formula	space group	system	method	remark	²⁷Al isotropic hyperfine coupling constant [MHz]	²⁷Al anisotropic hyperfine constant b (A∥ = a + 2b) [MHz]
sapphire (Al2O3)	-	cobalt interstitial (Co_{i}), charge +1, spin 1, about S6 symmetry, nucleus: Al with 6 O at 1.84 to 2.01 Å and 1 Co at 2.18 Å, 2.18 Å from the atom with the most spin, mean of 2 alike	PBEsol on HSE06 geometries	the isotropic part lacks core polarization	-17.9	0.95
ordered Hf0.5Zr0.5O2	Pc	aluminum-on-zirconium substitution paired with an aluminum-on-zirconium substitution (AlZr–AlZr), polar orthorhombic phase, Hf and Zr in alternate (001) planes, charge -1, spin 1/2, about C1 symmetry, nucleus: Al with 6 O at 1.87 to 2.04 Å, part of the defect, 1.87 Å from the atom with the most spin	HSE	this charge is never the stable one; the isotropic part lacks core polarization	-29.7	1.33
AlN	-	zirconium-on-aluminum substitution paired with an oxygen-on-nitrogen substitution (ZrAl–ON), charge +1, spin 1/2, about Cs symmetry, nucleus: Al with 4 N at 1.87 to 1.90 Å, 3.3 Å from the atom with the most spin	HSE	the isotropic part lacks core polarization	19.3	1.49
hexagonal La2O3	P-3m1	nitrogen-on-oxygen substitution paired with an aluminum-on-lanthanum substitution (NO–AlLa), charge 0, spin 1/2, on the O site with 6 La at a mean 2.73 Å, about Cs symmetry, nucleus: Al with 4 O at 1.79 to 1.81 Å, part of the defect, 3.57 Å from the atom with the most spin	DD-PBE0 on HSE06 geometries	this charge is never the stable one; the isotropic part lacks core polarization	-1.75	0.40
bixbyite Y2O3	-	hydrogen interstitial paired with an aluminum-on-yttrium substitution (H_{i}–Al_{Y}), charge +2, spin 1/2, on the Y site with 6 O at a mean 2.28 Å, about C1 symmetry, nucleus: Al with 4 O at 1.80 to 1.82 Å, part of the defect, 3.09 Å from the atom with the most spin	PBEsol on HSE06 geometries	the isotropic part lacks core polarization	-3.88	0.38
polar orthorhombic HfO2	Pca2_1	aluminum-on-hafnium substitution paired with an aluminum-on-hafnium substitution (AlHf–AlHf), charge -1, spin 1/2, about C1 symmetry, nucleus: Al with 5 O at 1.87 to 2.18 Å, part of the defect, 2.73 Å from the atom with the most spin	PBEsol on HSE06 geometries	this charge is never the stable one; the electron may be partly the host's own; the isotropic part lacks core polarization	-4.17	0.50
ZrSiO4	I4_1/amd	vacancy on the oxygen sublattice paired with an aluminum-on-silicon substitution (VO–AlSi), charge +2, spin 1/2, about C1 symmetry, nucleus: Al with 4 O at 1.69 to 1.85 Å, part of the defect, 2.83 Å from the atom with the most spin	PBEsol on HSE06 geometries	the isotropic part lacks core polarization	-0.85	0.66